Calculated properties

| formula | space group | system | theory | remark | highest zone-center phonon [cm-1] |
|---|---|---|---|---|---|
| TaWSi2C4 | P3m1 | - | PET-OMAD-S (machine-learned potential) | without LO-TO splitting | 768 |
| Hg3Zn4Se7 | R3 | on the lattice of Cd3Zn4Se7 | DFT (PBEsol) | without LO-TO splitting | 218 |